According to r2SCAN+rVV10, the reaction SiMe3Cl → SiMe3* + Cl* (SiMe3Cl = chlorotrimethylsilane) on clean Ru(0001) (1.01 nm² supercell) has a Bader partial charge on the reacting Ru atom in the transition-state structure of -0.04 e, a Bader partial charge on the reacting Si atom in the transition-state structure of 2.68 e and a Bader partial charge on the reacting Cl atom in the transition-state structure of -0.63 e.